Computed values

Compound	Space group	Case	Functional	Result
tantalum titanium boride (TaTiB₄)	#47	(1,1) superlattice	r2SCAN	heat of formation -0.94 eV per atom
BaCdOSe	P63mc	+0.75% biaxial strain in the (0001) plane	PBEsol	lowest zone-center optical phonon frequency (negative if imaginary) 39.74 cm^-1; mean electronic dielectric constant ε_∞ 5.732; n_avg (long-wavelength limit, mean over directions) 2.394; birefringence Δn (n_e − n_o) -0.296